* Cd3SeTe2 (space group Immm, no. 71): PBEsol N(E) within ~0.4 eV of E_F 0.368 states/eV per atom
* Rb2ZnCl2Br2 (space group I4/mmm, no. 139): SevenNet-l3i5 (machine-learned potential) volume per atom 32 A^3/atom